Calculated properties

Q: What does r²SCAN give for YScN2 in C2 (+2% biaxial strain in the (010) plane)?
A: The total energy per atom referenced to zero strain is 12.90 meV atom⁻¹ and the direction-averaged in-plane stress σip (positive for tension) is 7.912 GPa.

Task: estimate the r²SCAN result for Ir2Pd2CoNi3Si4 in Pmm2.
Answer: calculated energy gap 0.00 eV

Q: What does optB88-vdW give for tetragonal Ru8Si in I4/mmm (remark: doubtful: it includes the strain energy of another functional's geometry)?
A: The E_form is 0.04 eV/atom.

Q: What does PBEsol give for hexagonal Dy3Zn3Si2Ge in P-62m?
A: The E_form is -0.60 eV/atom.